| Compound | Space group | Theory | Density [g/cm³] | Energy above competing phases [meV/atom] |
|---|---|---|---|---|
| Sr26LuO27 | Fm-3m | r2SCAN0 | 5.30 | 26 |